Calculated properties

formula	symmetry	functional	formation energy [eV/atom]	measured
MgHgCd	I4mm	r2SCAN+rVV10	-0.11	-
CsTl4Al5HfGe4O20	P-4	HSE06	-2.22	-
Ca3Lu2Ta2Mo3O20	P2/c	HSE06	-2.85	-
NbBO4	I41/a	r2SCAN	-2.60	-
Li2BaSiS4	I-42m	PBEsol	-1.43	-
SnS2	Fd-3m	HSE06	-0.42	SnS2 (P-3m1): formation enthalpy = -0.5307 eV/atom (298 K)
Nb3O5F4	C2/m	r2SCAN+rVV10	-3.12	-
In2Ga2TeSe3Cl4	P1	HSE06	-0.90	-
Hg3S2O7	C2/c	rev-vdW-DF2	-0.97	-
Zn10Si9As12P4Te4	I-4	r2SCANh	-0.32	-
BeAlAsPo	R3m	r2SCAN+rVV10	-0.34	-
CaAg4Sb2	R-3m	r2SCAN	-0.32	-
HgTaO3	P-4n2	r2SCAN	-2.31	-
Cs4PrDy2BiS8	C2/m	r2SCAN	-1.82	-
Sr3CuO5	P2/m	r2SCAN+U	-2.29	-
LiSc2O3	Immm	r2SCAN	-3.20	-
HfTaMoTc	F-43m	r2SCAN	-0.30	-
Li2CuAl	F-43m	r2SCAN	-0.17	-
NiCr(BO3)2	R-3	r2SCAN+U	-2.18	-
Ra2YBiO6	Fm-3m	r2SCAN	-2.62	-
Ti6C5	C2/m	r2SCAN	-0.98	-
Sr2Mg2O(BO3)2	R-3m	r2SCAN+rVV10	-2.85	-
YPt3O6	Cmmm	PBEsol	-1.28	-
SrCa2Co3N3	Cmmm	r2SCAN	-0.64	-
Ru2HfGa	Fm-3m	r2SCAN	-0.64	-
K2PrSbS4	C2	r2SCAN	-1.46	-
TaWNi2B2	P21/m	r2SCAN	-0.52	-
GaHfNBr	Pmmn	r2SCAN+rVV10	-1.27	-
AgGe2P3	Cmc21	HSE06+D3	0.01	-
K2NaLaTc2O10	P-4m2	r2SCANh	-2.00	-
HfW2N4	Pbcn	r2SCAN	-1.15	-
K6Mg3H4F8	I-4m2	r2SCAN	-2.38	-